Computed values

rhombohedral Ba$_2$Hf$_7$O$_{16}$ [R$\bar{3}$], one barium and one hafnium atom with their lattice sites swapped, charge: 0
functional: r2SCAN
formation energy of a close antisite pair: 3.49 eV

SrNi(SeO4)2 [R-3], (10-14) surface, ending in O over O and O, from the bulk band edges
functional: HSE06
CBM depth below vacuum: 3.72 eV

orthorhombic Mg$_4$Se$_3$S [Pmn2$_1$], point defect Br$_{Se}$, Wyckoff site 2a, (x, y, z) = (0, 0.16, 0.62), atomic chemical potentials minimizing the defect formation energy
functional: r2SCAN+rVV10 with HSE06 band edges
remark: further charges may be stable
defect formation energy at mid-gap: -0.31 eV

orthorhombic LaMnN$_2$ (001) [Pmmn], N termination above La
functional: r2SCAN
local moment on the manganese atoms nearest the surface: 2.91 μ_B